Simulation summary

formula, symmetry, system, theory, remark, vertical photoluminescence energy for electron capture at charge +1 [eV], optical ionization energy (vertical) for hole detrapping from charge +1 [eV]
diamond cubic Si, Fd-3m, "Ni(Si), total magnetic moment 1 μB for q = +1 and 0 μB for q = 0", DFT-HSE06, the spin is unsure; such energies were too low in their lab check, 0.87, 0.27